Computed values

Rh4Fe (space group R-3m), at 8 GPa by PET-OMat-S (machine-learned potential) → atomic volume 13.0 Å³ per atom